{"formula": "amorphous Ga-Zn oxide (Ga:Zn = 1:5)", "case": "O atom (of a hydroxyl; neighbours Ga at 1.86 Å (which has 4 O), Zn at 2.05 Å (4 O); H at 0.983 Å; 0.98 Å from the defect) at interstitial H (charge -1; as a hydroxyl; nearest metals Ga at 2.4 Å, Zn at 2.4 Å, Zn at 2.8 Å, Zn at 3.0 Å and Zn at 3.1 Å)", "xc": "LAK on r2SCAN geometries", "remark": "such values missed their lab check; a learned potential made the glass; metals trap two of the electrons, and in HSE06 such forms are almost never as stable as charge +1; includes a lasting rearrangement of the glass", "¹⁷O QCC (C_Q) [MHz]": -5.98, "EFG tensor asymmetry": 0.44}
{"formula": "amorphous mixed oxide of indium, gallium and zinc in the atomic proportions 1:1:2", "case": "O atom (bonded to 1 In, 1 Ga and 1 Zn at 1.85 to 2.26 Å), quenched sample no. 7, free of defects", "xc": "r2SCAN meta-GGA", "remark": "such values missed their lab check; a learned potential made the glass", "¹⁷O QCC (C_Q) [MHz]": 4.51, "EFG tensor asymmetry": 0.09}
{"formula": "amorphous InZnO_x (In/Zn = 5/1)", "case": "O atom (bonded to 2 In and 1 Zn at 1.89 to 2.15 Å), quenched sample no. 7, free of defects", "xc": "r2SCAN meta-GGA", "remark": "such values missed their lab check; a learned potential made the glass", "¹⁷O QCC (C_Q) [MHz]": 5.46, "EFG tensor asymmetry": 0.40}
{"formula": "amorphous GaZnO_x (Ga/Zn = 1/1)", "case": "O atom (neighbours Ga at 1.89 Å (which has 5 O), Ga at 1.91 Å (5 O), Zn at 2.09 Å (4 O), Zn at 2.32 Å (5 O); 3.71 Å from the defect) at an O vacancy (charge +2; the missing O was bonded to 1 Ga and 3 Zn; nearest metals Ga at 2.1 Å, Zn at 2.7 Å, Zn at 2.8 Å, Zn at 2.9 Å and Ga at 3.2 Å)", "xc": "HSE06 on r2SCAN geometries", "remark": "such values missed their lab check; a learned potential made the glass; includes a lasting rearrangement of the glass; the sign means little, as η is near 1", "¹⁷O QCC (C_Q) [MHz]": 5.04, "EFG tensor asymmetry": 0.92}
{"formula": "amorphous mixed oxide of indium, gallium and zinc in the atomic proportions 2:3:1", "case": "O atom (bonded to 2 In, 1 Ga and 1 Zn; 3.01 Å from the defect) at an O vacancy (charge 0; the missing O was bonded to 2 In and 2 Ga; nearest metals Ga at 1.6 Å, In at 1.8 Å, In at 2.5 Å, Ga at 2.8 Å and Zn at 2.9 Å)", "xc": "r2SCAN meta-GGA", "remark": "such values missed their lab check; a learned potential made the glass; the sign means little, as η is near 1", "¹⁷O QCC (C_Q) [MHz]": -2.31, "EFG tensor asymmetry": 0.97}
{"formula": "amorphous InGaO_x (In/Ga = 1/2)", "case": "O atom (bonded to 2 In and 2 Ga; 2.88 Å from the defect) at an O vacancy holding two H (charge 0; as two H on metals; the missing O was bonded to 2 Ga; nearest metals Ga at 1.7 Å, Ga at 1.9 Å, Ga at 2.6 Å, In at 3.4 Å and In at 3.5 Å)", "xc": "r2SCAN meta-GGA", "remark": "such values missed their lab check; a learned potential made the glass; includes a lasting rearrangement of the glass; the sign means little, as η is near 1", "¹⁷O QCC (C_Q) [MHz]": -2.53, "EFG tensor asymmetry": 0.96}
{"formula": "amorphous In-Ga oxide (In:Ga = 1:5)", "case": "O atom (bonded to 3 Ga at 1.85 to 1.90 Å) (the highest in coupling of 3 such), defect-free, quenched sample 7", "xc": "HSE06 on r2SCAN geometries", "remark": "such values missed their lab check; a learned potential made the glass", "¹⁷O QCC (C_Q) [MHz]": 6.39}
{"formula": "amorphous In-Zn oxide (In:Zn = 1:1)", "case": "O atom (bonded to 3 In at 2.11 to 2.14 Å), defect-free, quenched sample 6", "xc": "r2SCAN meta-GGA", "remark": "such values missed their lab check; a learned potential made the glass", "¹⁷O QCC (C_Q) [MHz]": 4.13, "EFG tensor asymmetry": 0.67}
{"formula": "amorphous GaZnO_x (Ga/Zn = 5/1)", "case": "O atom (bonded to 3 Ga; 1.85 Å from the defect) at an O vacancy (charge +2; the missing O was bonded to 3 Ga; nearest metals Ga at 1.8 Å, Ga at 1.9 Å, Ga at 2.6 Å, Ga at 3.2 Å and Ga at 3.3 Å)", "xc": "HSE06 on r2SCAN geometries", "remark": "such values missed their lab check; a learned potential made the glass; includes a lasting rearrangement of the glass", "¹⁷O QCC (C_Q) [MHz]": 5.53}
{"formula": "amorphous mixed oxide of indium, gallium and zinc in the atomic proportions 10:1:1", "case": "O atom (bonded to 3 In; 3.32 Å from the defect) at an O vacancy with one H 3.1 Å away (charge -1; as H on metal; the missing O was bonded to 4 In; the metals nearest to the vacant site are In at 1.7 Å, In at 1.9 Å, In at 2.2 Å, In at 3.1 Å and In at 3.7 Å)", "xc": "LAK on r2SCAN geometries", "remark": "such values missed their lab check; a learned potential made the glass; it may ionize in a larger cell; metals trap two of the electrons, and in HSE06 such forms are almost never as stable as charge +1", "¹⁷O QCC (C_Q) [MHz]": 4.56}
{"formula": "amorphous GaZnO_x (Ga/Zn = 2/1)", "case": "O atom (bonded to 1 Ga and 2 Zn; 3.79 Å from the defect) at an O vacancy holding two H (charge +2; as one H on metal and a hydroxyl; the missing O was bonded to 2 Ga and 2 Zn; nearest metals Ga at 1.7 Å, Ga at 2.3 Å, Zn at 2.4 Å, Zn at 2.5 Å and Ga at 3.5 Å)", "xc": "r2SCAN meta-GGA", "remark": "such values missed their lab check; a learned potential made the glass", "¹⁷O QCC (C_Q) [MHz]": 4.30, "EFG tensor asymmetry": 0.25}
{"formula": "amorphous mixed oxide of indium, gallium and zinc in the atomic proportions 5:1:6", "case": "O atom (bonded to 1 In, 1 Ga and 2 Zn; 3.44 Å from the defect) at interstitial H (charge +1; as a hydroxyl; nearest metals In at 2.6 Å, Zn at 2.7 Å, In at 2.8 Å, In at 2.8 Å and Ga at 2.9 Å)", "xc": "HSE06 on r2SCAN geometries", "remark": "such values missed their lab check; a learned potential made the glass", "¹⁷O QCC (C_Q) [MHz]": -1.77}
{"formula": "amorphous InGaZnO4 of low density (5.24 g/cm³)", "case": "O atom (bonded to 2 In and 2 Zn; 2.69 Å from the defect) at an O vacancy with one H 2.4 Å away (charge -1; as H on metal; the missing O was bonded to 1 Ga and 2 Zn; the metals nearest to the vacant site are Zn at 1.5 Å, Ga at 1.6 Å, Zn at 1.6 Å, Zn at 3.5 Å and Ga at 3.6 Å)", "xc": "LAK on r2SCAN geometries", "remark": "such values missed their lab check; a learned potential made the glass; metals trap two of the electrons, and in HSE06 such forms are almost never as stable as charge +1", "¹⁷O QCC (C_Q) [MHz]": 1.41}
{"formula": "amorphous InGaO_x (In/Ga = 3/1)", "case": "O atom (bonded to 2 In and 2 Ga at 1.82 to 2.38 Å), quenched sample no. 8, free of defects", "xc": "HSE06 on r2SCAN geometries", "remark": "such values missed their lab check; a learned potential made the glass", "¹⁷O QCC (C_Q) [MHz]": 3.72}
{"formula": "amorphous mixed oxide of indium, gallium and zinc in the atomic proportions 1:2:1", "case": "O atom (bonded to 3 Ga at 1.85 to 1.93 Å), quenched sample no. 5, free of defects", "xc": "HSE06 on r2SCAN geometries", "remark": "such values missed their lab check; a learned potential made the glass", "¹⁷O QCC (C_Q) [MHz]": 4.64}
{"formula": "a-In2O3", "case": "O atom (bonded to 3 In; 3.31 Å from the defect) at interstitial H (charge -1; as H on metal; nearest metals In at 1.9 Å, In at 2.8 Å, In at 2.8 Å, In at 3.1 Å and In at 3.5 Å)", "xc": "LAK on r2SCAN geometries", "remark": "such values missed their lab check; a learned potential made the glass; usually not the lowest form at this charge", "¹⁷O QCC (C_Q) [MHz]": 3.10}
{"formula": "amorphous GaZnO_x (Ga/Zn = 1/2)", "case": "O atom (bonded to 1 Ga and 2 Zn; to 1 Ga and 3 Zn without the defect; 2.76 Å from the defect) at an O vacancy (charge +2; the missing O was bonded to 4 Zn; nearest metals Zn at 2.4 Å, Zn at 2.5 Å, Zn at 2.7 Å, Zn at 2.8 Å and Zn at 3.2 Å)", "xc": "r2SCAN meta-GGA", "remark": "such values missed their lab check; a learned potential made the glass", "¹⁷O QCC (C_Q) [MHz]": 5.25, "EFG tensor asymmetry": 0.40}
{"formula": "amorphous mixed oxide of indium, gallium and zinc in the atomic proportions 1:3:6", "case": "O atom (bonded to 3 In and 1 Zn at 2.12 to 2.41 Å), quenched sample no. 6, free of defects", "xc": "r2SCAN meta-GGA", "remark": "such values missed their lab check; a learned potential made the glass; the sign means little, as η is near 1", "¹⁷O QCC (C_Q) [MHz]": 4.03, "EFG tensor asymmetry": 0.90}
{"formula": "amorphous mixed oxide of indium, gallium and zinc in the atomic proportions 1:4:1", "case": "O atom (bonded to 2 Ga and 1 Zn; 2.48 Å from the defect) at an O vacancy (charge +2; the missing O was bonded to 2 Ga and 1 Zn; nearest metals Ga at 1.6 Å, Ga at 2.4 Å, Zn at 2.7 Å, Ga at 3.0 Å and Ga at 3.5 Å)", "xc": "r2SCAN meta-GGA", "remark": "such values missed their lab check; a learned potential made the glass; includes a lasting rearrangement of the glass", "¹⁷O QCC (C_Q) [MHz]": 6.45, "EFG tensor asymmetry": 0.45}
{"formula": "amorphous mixed oxide of indium, gallium and zinc in the atomic proportions 3:2:1", "case": "O atom (bonded to 1 In and 2 Zn at 1.89 to 2.00 Å), quenched sample no. 8, free of defects", "xc": "HSE06 on r2SCAN geometries", "remark": "such values missed their lab check; a learned potential made the glass; the sign means little, as η is near 1", "¹⁷O QCC (C_Q) [MHz]": 4.65}
{"formula": "amorphous In-Ga-Zn oxide (In:Ga:Zn = 4:2:3)", "case": "O atom (bonded to 3 In and 1 Zn; 2.94 Å from the defect) at an O vacancy holding one H (charge -1; as H on metal; the missing O was bonded to 1 In, 1 Ga and 2 Zn; nearest metals Zn at 1.6 Å, Ga at 1.7 Å, Zn at 2.0 Å, In at 2.6 Å and Zn at 3.2 Å)", "xc": "HSE06 on r2SCAN geometries", "remark": "such values missed their lab check; a learned potential made the glass; it may ionize in a larger cell; metals trap two of the electrons, and in HSE06 such forms are almost never as stable as charge +1", "¹⁷O QCC (C_Q) [MHz]": 2.39}
{"formula": "amorphous InZnO_x (In/Zn = 1/5)", "case": "O atom (bonded to 4 Zn at 1.94 to 2.03 Å), quenched sample no. 3, free of defects", "xc": "r2SCAN meta-GGA", "remark": "such values missed their lab check; a learned potential made the glass", "¹⁷O QCC (C_Q) [MHz]": -2.36, "EFG tensor asymmetry": 0.67}
{"formula": "amorphous mixed oxide of indium, gallium and zinc in the atomic proportions 1:3:2", "case": "O atom (bonded to 3 Ga; 2.17 Å from the defect) at interstitial H (charge -1; as a hydroxyl; nearest metals Zn at 2.6 Å, Zn at 2.7 Å, Ga at 2.7 Å, In at 2.8 Å and Ga at 2.9 Å)", "xc": "HSE06 on r2SCAN geometries", "remark": "such values missed their lab check; a learned potential made the glass; metals trap two of the electrons, and in HSE06 such forms are almost never as stable as charge +1", "¹⁷O QCC (C_Q) [MHz]": 6.05}
{"formula": "amorphous InGaO_x (In/Ga = 2/1)", "case": "O atom (bonded to 4 In at 2.07 to 2.39 Å), quenched sample no. 8, free of defects", "xc": "r2SCAN meta-GGA", "remark": "such values missed their lab check; a learned potential made the glass", "¹⁷O QCC (C_Q) [MHz]": 1.00, "EFG tensor asymmetry": 0.58}